[r²SCAN] perovskite SrVO₃: ρ_calc = 5.47 g cm⁻³, decomposition energy (negative if stable) = -16 meV atom⁻¹, atomization energy per atom = 6.04 eV atom⁻¹, N(EF) = 0.27 per eV per atom
[r²SCAN+rVV10] POCl2F (space group Cmc21): ρ_calc = 2.08 g cm⁻³, atomization energy per atom = 3.70 eV atom⁻¹
[r²SCAN] cubic perovskite cesium germanium chloride: ρ_calc = 3.52 g cm⁻³, atomization energy per atom = 3.19 eV atom⁻¹; vs measured: CsGeCl3 (hexagonal): density 3.15 g/cm³ (298 K)